Computed values

monoclinic HfO2(010) sandwiched between Mo(110) electrodes, O atom (bonded to 4 Hf at 2.10 to 2.33 Å; 2.4 Å from the defect's centre; 4.1 Å into the monoclinic HfO2(010) from the electrode's outer plane) at H on O's site (1.8 Å into the monoclinic HfO2(010) from the electrode's outer plane) in a stack by r²SCAN ΔSCF (remark: atoms' shifts narrowly missed their lab check; one small model of the interface; atoms move off their sites; the shift's zero is unsure by a few tenths of an eV) -> O 1s binding energy minus its mean over atoms 3 to 5.5 Å from the metal in monoclinic HfO2(010) without the defect 0.06 eV
non-crystalline Ga-Zn oxide of metal composition Ga:Zn = 1:2, O atom (neighbours Ga at 1.89 Å (which has 4 O), Ga at 1.90 Å (4 O), Zn at 2.07 Å (4 O)), defect-free, quenched sample 7 by HSE06 ΔSCF on r²SCAN geometries (remark: not checked against measurements; a learned potential made the glass) -> core-electron binding energy shift ΔCEBE of O 1s from the O mean in the defect-free film 0.29 eV